Calculated properties

compound  case  method  remark  result
chlorine-terminated Si(001)-2×1 surface, in-plane strain +1.5% (positive = tensile)  reaction Ge (second layer) + Si (top layer) → Ge (top layer) + Si (second layer) (direct exchange between the top two layers; the two bonded atoms swap places directly, with no adatom or vacancy to help), surface cell area 2.44 nm²  transition-state theory on RPBE//r2SCAN+rVV10  not checked against measurements  log k (base 10, s⁻¹), 400 °C -11.0; log k (base 10, s⁻¹), 600 °C -5.3; log k (base 10, s⁻¹), 800 °C -1.8; log k (base 10, s⁻¹), 1000 °C 0.7
slab of Si(111) whose top-layer atoms are each capped with one H  etch step (*Si)GeHCl2 + HF(g) + H2O(g) → *SiH + GeHCl2F(g) + H2O(g) (HF breaking the last Ge-Si back bond, with H2O as the proton's relay), 1.15 nm² supercell  transition-state theory on HSE06-D3(BJ)//r2SCAN+rVV10  r2SCAN+rVV10 missed its lab check on barriers  log10 k (k in s⁻¹, reaction from the adsorbed state, 25 °C) -25.6; log10 k (k in s⁻¹, reaction from the adsorbed state, 250 °C) -10.0; log10 k (k in s⁻¹, reaction from the adsorbed state, 600 °C) -1.7
hydroxylated α-cristobalite SiO2(101) with 4.9 single silanols per nm²  reaction O-MoCl4* + H2O → O-MoCl3(OH)* + HCl (co-reactant's ligand exchange; following O-H* + MoCl5 → O-MoCl4* + HCl; the grafted Mo is bonded to one O of the surface), surface cell area 1.63 nm²  transition-state theory on RPBE//r2SCAN+rVV10  r2SCAN+rVV10 missed its lab check on barriers; a lower path may exist; the products lie above the transition state  log10 of the surface reaction rate constant in s⁻¹, starting from the adsorbed state, at 400 °C 6.9